Calculated properties

We ran EAM (force field) on Fe<sub>2</sub>Co<sub>3</sub>Pt<sub>3</sub>Ni<sub>4</sub> intermetallic (P-1) and found that its modulus of rigidity (Hill average) is 52.41 GPa, its Young's modulus (Voigt–Reuss–Hill average) is 144.0 GPa, its highest Gamma-point phonon wavenumber of the calculated cell is 290.5 cm⁻¹, its mixing enthalpy with respect to P-1 FePt<sub>3</sub>Ni<sub>2</sub> and P-1 FeCo<sub>3</sub>Ni<sub>2</sub> is -47.74 meV atom⁻¹, its VRH Poisson's ratio is 0.373 and its longitudinal wave velocity of the polycrystalline aggregate is 4.439 km s⁻¹.